Task: estimate the PBE result for SnTiO₂S₂ [Cmmm].
Answer: calculated VBM–CBM gap 0.38 eV

Q: What does HSE06@PBE give for Hf₂ZrSi₃N₈ [P1]?
A: The calculated VBM–CBM gap is 4.01 eV.

Task: estimate the PBEsol result for Cd₄SSe₃ [Pmmm].
Answer: calculated VBM–CBM gap 0.00 eV

Task: estimate the PBEsol result for Mn2FePtNi12 [Pmmm] (+2% biaxial strain in the (010) plane, other dimensions held).
Answer: calculated VBM–CBM gap 0.00 eV